Simulation summary

| Formula | Symmetry | System | Theory | Remark | Result |
|---|---|---|---|---|---|
| rhodium | #225 | cleavage fracture on a (111) plane decorated with Bi_Rh substitutional defects, Bi coverage 4.0 atoms nm⁻² or 1 per 4 primitive 1×1 cells, no net cell charge, cleavage through a 2.19 Å interlayer gap | PBEsol on rescaled r2SCAN geometries | not checked against measurements | relaxed cleavage energy (sum over both faces) 3.30 J m-2 |
| reaction Cu(dmap)2* → Cu(dmap)* + dmap* on Al-terminated θ-CuAl2(001) precovered with 21.9 Cu per nm² | - | 1.83 nm² cell, dmap: 1-dimethylamino-2-propoxide | harmonic transition-state theory on rev-vdW-DF2 | this method missed its lab check on clean surfaces' barriers; the surface itself rearranges; a bond is so stretched that an adsorbate may be little more than its pieces; the layer has a lower arrangement that the search missed; the saddle has no imaginary mode on a rigid slab; the layer rearranges into a lower form than its reference; the layer is metastable; may be too fast, as any rise to the separated fragments isn't counted | lg(k_fwd/s⁻¹) at 200 °C 9.2; lg(k_fwd/s⁻¹) at 300 °C 9.7; lg(k_fwd/s⁻¹) at 400 °C 10.1 |
| reaction SiH3CH3* → CH3* + SiH3* on Si-terminated PtSi(011) (axes b < a < c) precovered with 15.8 Si per nm² | - | supercell area of 1.58 nm² | optB88-vdW//rev-vdW-DF2 | not checked against measurements; the surface itself rearranges; the layer rearranges into a lower form than its reference; the search may have missed a lower arrangement of the layer | ΔrE for separately adsorbed species -1.51 eV |
| wurtzite Al₀.₇₅Sc₀.₂₅N with hafnium substituted on 6.25% of cation sites and a compensating cation-vacancy concentration of 2.08% of cation sites | - | (0001) film, equibiaxial strain +1%, one SQS realization (Al₃₂Sc₁₂Hf₃N₄₈), lowest unconstrained path found for polarization switching in 48 f.u. | r2SCAN+rVV10 | not checked against measurements | ΔEsw (switching barrier) 42.1 meV per formula unit |
| reaction Al(C2H5)(dmap)* → Al(dmap)* + C2H5* on Al-terminated NiAl(100) | - | dmap: 1-dimethylamino-2-propoxide | optB88-vdW//rev-vdW-DF2 | this method puts whole depositions too far uphill | ΔrE for separately adsorbed species -0.25 eV |
| bare AlSb(110) | - | reaction SiH4(g) → SiH3* + H* (dissociative adsorption; SiH3 goes to the Sb atom and H to the Al atom) at two bonded surface atoms (bare Al and bare Sb), 1.61 nm² supercell | transition-state theory on ωB97M-V//r2SCAN+rVV10 | r2SCAN+rVV10 missed its lab check on barriers | log10 of the reaction rate per free site in s⁻¹ from the gas at 1 Torr and 400 °C -3.7; log10 of the reaction rate per free site in s⁻¹ from the gas at 1 Torr and 550 °C -2.4; log10 of the reaction rate per free site in s⁻¹ from the gas at 1 Torr and 700 °C -1.5; log k (base 10, s⁻¹) referenced to the adsorbed state, T = 400 °C 2.6; log k (base 10, s⁻¹) referenced to the adsorbed state, T = 550 °C 4.3; log k (base 10, s⁻¹) referenced to the adsorbed state, T = 700 °C 5.5 |
| Ge(111), with one H on each top Ge atom | - | etch step (*Ge)2GeF2 + HF(g) + H2O(g) → (*Ge)GeF3 + *GeH + H2O(g) (HF breaking the Ge-Ge back bond, with H2O as the proton's relay; once the site has reacted with 1 HF), 1.25 nm² cell | transition-state theory on rev-vdW-DF2//r2SCAN+rVV10 | r2SCAN+rVV10 missed its lab check on barriers; a lower path may exist | decadic logarithm of the barrier-crossing rate constant in s⁻¹ from the adsorbed state at 25 °C -17.9; decadic logarithm of the barrier-crossing rate constant in s⁻¹ from the adsorbed state at 250 °C -5.4; decadic logarithm of the barrier-crossing rate constant in s⁻¹ from the adsorbed state at 600 °C 1.3 |
| vacant O site near the interface of the Hf₀.₅Zr₀.₅O₂/SiO₂ stack on the (001) face of Si | - | 0.1 Å into the amorphous SiO2 from interface 2, the first interface of SiO2 with Hf0.5Zr0.5O2, at a site bonded to 1 Hf + 1 Si + 1 Zr, Fermi level at the VBM of Si, against O2 molecules | HSE | one site in one model; not checked against measurements | defect formation energy in charge state +1 5.18 eV; defect formation energy in charge state 0 6.20 eV |